Simulation summary

Within HSE06 hybrid DFT, O interstitial in amorphous In-Ga-O (In:Ga = 2:1) (at a site where it rests at charge 0 as a peroxide ion, with O bonded to Ga at 2.14 Å, In at 2.24 Å, In at 2.44 Å, and O bonded to Ga at 2.05 Å, In at 2.23 Å, In at 2.40 Å, In at 2.63 Å) (remark: a learned potential made the glass; not checked against measurements, and a related check on crystals missed; a single hole may be bound too weakly; one site in one model) is found to have a transition level below conduction band (0/-1) of 0.92 eV, a transition level below conduction band (-1/-2) of 1.49 eV, a transition level above valence band (0/-1) of 1.59 eV and a transition level above valence band (-1/-2) of 1.03 eV.
Within HSE06 (relaxed in HSE06), the Cl-for-O substitution in amorphous In-Zn oxide with 1 In to every 5 Zn (in place of an O atom that was bonded to four Zn atoms at 1.96, 1.99, 2.01 and 2.09 Å) (remark: a learned potential made the glass; not checked against measurements; one site in one model; the ion has left its site, so it's more like an interstitial near a neutral vacancy; includes a lasting rearrangement of the glass) is found to have a transition level below conduction band (+1/-1) of -1.01 eV.
N_O in amorphous In-Ga-Zn-O (In:Ga:Zn = 1:2:1) (O site, defect-free cell: d(O–Ga) = 1.88 Å, d(O–Zn) = 2.03, 2.12 Å, d(O–In) = 2.32 Å) was studied in r2SCAN meta-GGA (remark: a learned potential made the glass; not checked against measurements, and a related check on crystals missed; a single hole may be bound too weakly; one site in one model), where its transition level below conduction band (+1/0) equals 1.13 eV, its transition level below conduction band (0/-1) equals 1.31 eV, its transition level above valence band (+1/0) equals 0.44 eV and its transition level above valence band (0/-1) equals 0.26 eV.
Within HSE06 (relaxed in HSE06), interstitial O in amorphous InGaZnO4 (at a site where it rests at charge 0 as a peroxide ion, with O bonded to Ga at 1.86 Å, and O bonded to Zn at 2.01 Å, In at 2.15 Å) (remark: a learned potential made the glass; not checked against measurements, and a related check on crystals missed; one site in one model) is found to have a transition level below conduction band (0/-1) of 0.53 eV, a transition level below conduction band (-1/-2) of 1.41 eV, a transition level above valence band (0/-2) of 1.66 eV, a transition level above valence band (0/-1) of 2.10 eV and a transition level above valence band (-1/-2) of 1.22 eV.
Within r2SCAN meta-GGA, an O vacancy in amorphous In-Ga-Zn oxide (In:Ga:Zn = 2:3:1) (mean over samples) (remark: a learned potential made the glass; not checked against measurements; the RPA puts such levels lower in energy) is found to have a transition level below conduction band (+2/0, between each charge's most stable site) of -0.41 eV.
Within HSE06 hybrid DFT, H interstitial in amorphous In-Ga-O (In:Ga = 3:1) (180-atom supercell, sample 6) (remark: a learned potential made the glass; not checked against measurements; the RPA puts such levels lower in energy) is found to have a transition level below conduction band (+1/-1, between each charge's most stable site, counting only the hydride at -1) of -1.00 eV and a transition level below conduction band (+1/-1, between each charge's most stable site) of -0.71 eV.
holes self-trapped as a peroxide in the +2 charge state in amorphous gallium zinc oxide (Ga:Zn atomic ratio 5:1) (on atoms up to a few Å from a valence-band-edge O atom initially bound to Ga at 1.81 Å and to Zn at 1.88 and 1.96 Å) was studied in HSE06 hybrid DFT (remark: a learned potential made the glass; not checked against measurements, and a related check on crystals missed; one site in one model), where its transition level below conduction band (+2/0) equals 2.75 eV and its transition level above valence band (+2/0) equals 0.63 eV.
interstitial oxygen in amorphous indium gallium zinc oxide (In:Ga:Zn = 1:4:1) (at a site where it rests at charge 0 as a peroxide ion, with O bonded to Ga at 1.84 Å, Zn at 2.04 Å, and O bonded to In at 2.22 Å, Ga at 2.28 Å) was studied in r2SCAN meta-GGA (remark: a learned potential made the glass; not checked against measurements, and a related check on crystals missed; the RPA puts such levels lower in energy; one site in one model; includes a lasting rearrangement of the glass), where its transition level below conduction band (0/-2) equals 1.40 eV.
Within HSE06 (relaxed in HSE06), interstitial oxygen in amorphous indium gallium zinc oxide (In:Ga:Zn = 5:1:3) (at a site where it rests at charge 0 as a peroxide ion, with O bonded to Zn at 2.02 Å, Zn at 2.10 Å, In at 2.23 Å, and O bonded to Zn at 2.00 Å, In at 2.31 Å) (remark: a learned potential made the glass; not checked against measurements, and a related check on crystals missed; the RPA puts such levels lower in energy; one site in one model) is found to have a transition level below conduction band (0/-2) of 0.89 eV.
Within r2SCAN meta-GGA, the N-for-O substitution in amorphous Ga-Zn oxide with 1 Ga to every 5 Zn (site: O, original bonds: O–Ga 1.82 Å, O–Ga 1.84 Å, O–Zn 1.98 Å) (remark: a learned potential made the glass; not checked against measurements, and a related check on crystals missed; the RPA puts such levels lower in energy; one site in one model; the holes would rather be in the valence band) is found to have a transition level below conduction band (+1/-1) of 1.51 eV.
Within r2SCAN meta-GGA, F_O in a-Ga₂O₃ (at an O site with original Ga–O bond lengths of 1.81, 1.87 and 1.92 Å) (remark: a learned potential made the glass; not checked against measurements; one site in one model; includes a lasting rearrangement of the glass) is found to have a transition level below conduction band (+1/-1) of -0.17 eV.
the N-for-O substitution in amorphous In-Zn oxide with 1 In to every 1 Zn (in place of an O atom that was bonded to four In atoms at 2.10, 2.14, 2.17 and 2.18 Å) was studied in DD-PBE0 (remark: a learned potential made the glass; not checked against measurements, and a related check on crystals missed; one site in one model), where its transition level below conduction band (+1/-1) equals 0.75 eV and its transition level above valence band (+1/-1) equals 1.91 eV.